Calculated properties

Y4Ru2Zn (R-3m, rhombohedral); r2SCAN; mean atomic volume 22.8 Å^3/atom